Within LDA on r²SCAN+rVV10 geometries, a slab model of the monoclinic HfO2 (001) surface (P21/c, free-standing, 6 cation layers) (2 Al_Hf and 1 V_O in a bare 2×1 cell of 53 Å², dopants in the first subsurface cation layer) (remark: the same calculation in r2SCAN+rVV10 missed its lab check) is found to have a segregation energy from the film's middle (negative if favorable) of -0.642 eV per Al.